First-principles data

According to DFT (PBEsol), the (100) surface of SnGeSi (space group C2/m) (6.2 Å film, hydrogen-capped) has a theoretical lowest direct band-gap energy E_dir of 0.883 eV.

At the DFT (r2SCAN) level, TiGeO4 (space group Cmmm, orthorhombic) shows a theoretical lowest direct band-gap energy E_dir of 1.712 eV.